{"compound": "tetragonal FeIr2Rh", "space_group": "I-4m2", "system": "at 6 GPa", "method": "PET-OMat-S (machine-learned potential)", "volume [Å³/atom]": 13.2}
{"compound": "trigonal Sn6SiC", "space_group": "P3m1", "system": "+1.5% biaxial strain in the (0001) plane", "method": "DFT-HSE06", "volume [Å³/atom]": 28.7}
{"compound": "trigonal In3Ga3Sb5As", "space_group": "P3m1", "method": "DFT-r2SCAN", "volume [Å³/atom]": 30.9}
{"compound": "rhombohedral Be2Zn3SSe4", "space_group": "R3m", "system": "at 6 GPa", "method": "SevenNet-0 (machine-learned potential)", "volume [Å³/atom]": 18.9}
{"compound": "monoclinic Al2BNP2", "space_group": "Cm", "method": "vdW-DF2", "volume [Å³/atom]": 14.7}
{"compound": "orthorhombic Au3SnBiSb", "space_group": "Cmcm", "method": "DFT-PBEsol", "volume [Å³/atom]": 23.4}
{"compound": "CoPd2In2", "space_group": "P3m1", "method": "DFT-r2SCAN", "remark": "doubtful", "volume [Å³/atom]": 18.2}
{"compound": "MgCd2S3", "space_group": "P-3m1", "system": "-1% biaxial strain in the (0001) plane", "method": "PET-OMAD-S (machine-learned potential)", "volume [Å³/atom]": 18.8}